Calculated properties

crystal & space group & case & method & remark & result & observed \\
\hline
VGe2Sb & R3m & under biaxial strain of +1.6% in the (0001) plane, other dimensions fixed & PBEsol & - & mean distance to the nearest neighbour 2.589 Å; shortest distance from Ge to its first shell of neighbours 2.539 Å; longest distance from Ge to its first shell of neighbours 3.071 Å & - \\
SrAl2SnO6 & R32 & - & PBE & doubtful & hole mass (harmonic mean over directions) 2.229 m_e & - \\
hexagonal close-packed Ru & - & pressure: 4 GPa & MACE-MPA-0 (machine-learned potential) & - & bulk modulus 378 GPa & Ru (hcp, P63/mmc) at ambient pressure: bulk modulus = 320.8 GPa \\
AgAlTe2 & Amm2 & - & PBE+D3 & - & energy of formation -0.13 eV/atom & - \\
SnCu3Hf4O12 & Im-3 & - & MACE-MPA-0 (machine-learned potential) & - & volume 11.9 Å³/atom & - \\
ordered Hf0.25Ti0.75O2 & Cm & -1.2% (001) biaxial strain & WC & doubtful & mean electron mass 2.20 m_e & - \\
Co2Ni2Cu & R3m & +0.75% (0001) biaxial strain & LDA & - & volume 10.3 Å³/atom & - \\
SnGeO4 & P2/c & - & revPBE & - & theoretical smallest direct gap 1.294 eV & - \\
LiGaSSe & P3m1 & under biaxial strain of +2% in the (0001) plane, other dimensions fixed & r2SCAN+rVV10 & - & density of states within about 0.2 eV of the Fermi level 0.157 states/eV per atom & - \\
CoFe2Ni & Cmmm & - & EAM (force field) & - & lowest optical phonon at the zone centre (negative if imaginary) 85.95 cm⁻¹ & - \\
MoSe2 & - & nanosheet & r²SCAN & - & lattice constant a 3.319 Å; mean distance to the nearest neighbour 2.532 Å; height between the outermost atoms 3.311 Å; shortest distance from Se to its first shell of neighbours 2.532 Å; longest distance from Se to its first shell of neighbours 2.532 Å & - \\
Al4Te2SeS & Cm & - & PBEsol & - & volume 23.8 Å³/atom & - \\